Simulation summary

Calculations on TaRu3 [Pnma, no. 62] with DFT (r2SCAN) yield an imaginary dielectric function ε2 (interband only) at 3 eV of 28 and an imaginary dielectric function ε2 (interband only) at 5 eV of 13.
With DFT (r2SCAN), we obtain for Y3AlS6 [Cmc21, no. 36] an E(VB) − E(VB−1) of 0.00 eV.
With DFT (r2SCAN), we obtain for gamma-titanium aluminide a 3d orbital population per Ti atom (occupied states) of 3.0, a normalized first moment of the occupied Ti 3d projected density of states about EF of -1.34 eV, a 3p orbital population per Al atom (occupied states) of 2.4 and a normalized first moment of the occupied Al 3p projected density of states about EF of -2.97 eV.
With r²SCAN+U, we obtain for Sr2MnMoO6 [P1, no. 1] a hole mass mh at 2 degrees from [1−10] of 1.1 m₀ and a hole mass mh at 3 degrees from [11−1] of 3.4 m₀.
With DFT (r2SCAN), we obtain for Ti3Co4As4 [Pm, no. 6] an elastic tensor component C46 of -2.0 GPa.
With hybrid DFT (HSE06), we obtain for Sr3Si2As4 [C2/c, no. 15] a computed VBM–CBM gap of 1.49 eV.
With DFT (r2SCAN), we obtain for La6Ir4Ag [Cmcm, no. 63] a resistivity–mean free path product along the worst axis of 49.9 ×10⁻¹⁶ Ω m².
With r²SCAN + spin-orbit coupling, we obtain for SrSb2Se4 [Cmcm, no. 63] a hole-band spin splitting of 0.00 meV, a valence-band spin-splitting constant of 0.00 eV Å, a SOC-induced conduction-band spin splitting of 0.00 meV and a CB spin-splitting coefficient α of 0.00 eV Å.
With r²SCAN+rVV10, we obtain for C10H16BrCuN4S2 [C2/c, no. 15] a me* along [10−1] of 0.70 m₀, an electron effective mass along [010] of 7.5 m₀ and an electron effective mass me* at 25° to [101] of 26 m₀.
Calculations on Sc3P2S [Immm, no. 71] with DFT (r2SCAN) yield a Sc 3d partial density of states at the Fermi level per eV per Sc atom of 0.44, a P 3p partial density of states at the Fermi level per eV per P atom of 0.066 and a S 3p partial density of states at the Fermi level per eV per S atom of 0.050.
With DFT (r2SCAN), we obtain for Mg2PdPt3Si4 [P-4m2, no. 115] a magnitude of CQ(Pd) of 39.9 MHz and a position of the highest-frequency peak in the palladium NQR spectrum of 12.0 MHz.
With DFT (r2SCAN), we obtain for Ca2Cu3GaAl4 [P-4m2] a 3d orbital population per Cu atom (occupied states) of 9.7, a normalized first moment of the occupied Cu 3d projected density of states about EF of -3.47 eV, a 4s orbital population per Ga atom (occupied states) of 1.1, a normalized first moment of the occupied Ga 4s projected density of states about EF of -6.94 eV, a 4p orbital population per Ga atom (occupied states) of 2.6 and a normalized first moment of the occupied Ga 4p projected density of states about EF of -3.26 eV.
With r²SCAN + spin-orbit coupling, we obtain for FeRh3Ga2 [P-3m1, no. 164] a MAE per unit volume of -0.71 MJ/m³, an anisotropy energy E_ani of -0.36 meV per magnetic atom and a μ₀M_spin of 0.64 T.
With DFT (r2SCAN), we obtain for Sc2Ag [Pnma, no. 62] an imaginary dielectric function ε2 (interband only) at 0.5 eV of 51, an imaginary dielectric function ε2 (interband only) at 0.75 eV of 39, an imaginary dielectric function ε2 (interband only) at 1 eV of 35, an imaginary dielectric function ε2 (interband only) at 1.25 eV of 26, an imaginary dielectric function ε2 (interband only) at 1.5 eV of 24 and an imaginary dielectric function ε2 (interband only) at 2 eV of 13.
Calculations on NaMo6Cl13 [P-1, no. 2] with r²SCAN+U+rVV10 yield an elastic tensor component C45 of -2.7 GPa, an elastic tensor component C46 of 0.7 GPa and an elastic tensor component C56 of -1.1 GPa.
Calculations on MgZrRhCu [F-43m, no. 216] with DFT (r2SCAN) yield a mean Bader atomic volume of magnesium of 5.5 Å^3, a mean Bader atomic volume of zirconium of 14.1 Å^3, a mean Bader atomic volume of rhodium of 26.4 Å^3 and a mean Bader atomic volume of copper of 19.1 Å^3.